Q: What does r2SCAN give for a neutral Mn vacancy in Mn4Fe3Al (Immm) (Mn-rich)?
A: The energy of formation is 1.77 eV.

Q: What does r2SCAN give for the (011) surface of BiMoO4 (Pna21)?
A: The surface energy σ is 0.58 J m⁻².

Task: estimate the r2SCAN result for Ho$_{2}$Rh$_{3}$In (No. 166).
Answer: average vacancy-set energy 1.27 eV

Q: What does r2SCAN, harmonic give for La$_{7}$Y$_{24}$GaO$_{48}$ (No. 148) (element: Ga)?
A: The one-dimensional root-mean-square displacement of gallium at 298 K from r2SCAN is 0.077 angstrom.

Task: estimate the the study of a defect (r2SCAN, against HSE06's band edges) result for Co$_\text{i}$ in orthorhombic scandium molybdate.
Answer: defect formation enthalpy at mid-gap E$_{F}$ under the growth conditions most favourable to the defect -0.38 eV and interstitial formation energy at mid-gap (elemental reference) -0.50 eV

Q: What does r2SCAN give for a (10$\bar{1}$0)-oriented Zr$_{5}$InPb$_{3}$ surface (No. 193) (remark: on (10−10), next to Zr)?
A: The energy barrier for NH$_{3}$ dissociation from the molecularly adsorbed state (r²SCAN) is 0.76 eV and the transition-state energy E$_{TS}$ for dissociative adsorption of NH$_{3}$ (r²SCAN) is -0.255 eV.

Task: estimate the r2SCAN+U result for a neutral O vacancy in BaZn2V2O8 (P-3) (O-rich).
Answer: energy of formation 4.55 eV

Task: estimate the BEEF-vdW, on RPBE's structures result for the (111) surface of TaB (Cmcm).
Answer: energy of adsorption E$_{ad}$ of hydrogen at the BEEF-vdW level -0.44 eV

Task: estimate the r2SCAN result for neutral V$_\text{N}$ in Ti$_{3}$NbN$_{4}$ (No. 221) (N-rich).
Answer: energy of formation 2.53 eV

Task: estimate the r2SCAN result for NaCl-type PaP.
Answer: modulus of rigidity (G) 67 GPa and E 173 GPa

Q: What does r2SCAN give for ScZrP (No. 62) (remark: the magnetic order is undecided)?
A: The largest atomic magnetic moment is 0.07 Bohr magnetons, the J$_{s}$ is 0.03 T, the magnitude of the spin polarisation of the Fermi-level density of states is 30 % and the energy by which FM order is favored over the best competing order is 0.0 meV per magnetic atom.

Q: What does an optimally tuned hybrid with spin-orbit coupling give for spinel MgRh$_{2}$O$_{4}$ (No. 227)?
A: The computed band gap E$_{g}$ is 2.97 eV.

Task: estimate the r2SCAN+rVV10 result for Zn$_{3}$Al$_{2}$Te$_{6}$ (No. 5).
Answer: net spin moment 0.00 μ_B/atom

Task: estimate the RPBE result for YMgPd (No. 189).
Answer: energy of hydrogen adsorption with the revised Perdew–Burke–Ernzerhof (RPBE) functional -0.798 eV

Task: estimate the r2SCAN+rVV10 result for Pb$_{2}$Bi$_{2}$Te$_{5}$ (No. 164).
Answer: elongation ratio of the Wulff shape 1, equilibrium crystal shape (ECS) flatness 2.59, largest {hkl} Wulff area fraction 56 %, surface energy weighted by Wulff facet area fractions 0.28 J m⁻², formation energy at a particle size of 5 nm -0.272 eV/atom and equilibrium morphology sphericity 0.78

Q: What does r2SCAN+rVV10 give for Mg$_{3}$Pd$_{4}$In$_{2}$ (No. 164)?
A: The formation energy is -0.62 eV/atom.